Within r2SCAN meta-GGA, triclinic Bi3Nb12VO36 [P1] is found to have a compression modulus of 73 GPa.

rhombohedral Ag3SnTe3 [R-3] was studied in r2SCAN+rVV10, where its compression modulus equals 41 GPa.

Within r2SCAN meta-GGA, tetragonal FeCu [P4/mmm] is found to have a compression modulus of 163 GPa.

MgZn2-type ZrTc2 was studied in r2SCAN meta-GGA, where its compression modulus equals 228 GPa.

Ni-lizardite (Ni3Si2O5(OH)4) was studied in r2SCAN+U+rVV10, where its compression modulus equals 83 GPa.

Within DFT-LDA, ilmenite-type NaNbO3 [R-3] is found to have a compression modulus of 93 GPa. Measurements on NaNbO3 (Pbcm) find a bulk modulus of 157.5 GPa (298 K).

Within r2SCAN meta-GGA, CaPd4Ge2 [P42/mnm] is found to have a compression modulus of 129 GPa.

cubic Tl3TaTe4 [I-43m] was studied in r2SCAN meta-GGA, where its compression modulus equals 19 GPa.